Q: What does HSE06 hybrid DFT give for Zn on Ga's site next to interstitial Li in β-Ga2O3 (C2/m) (charge +1, spin 1/2, on the Ga site with 4 O at a mean 1.84 Å, about C1 symmetry)?
A: The integrated spin density summed over all Ga sites is -0.02 electrons, the integrated spin density summed over all Li sites is 0.00 electrons, the integrated spin density summed over all O sites is 1.02 electrons and the integrated spin density summed over all Zn sites is 0.00 electrons.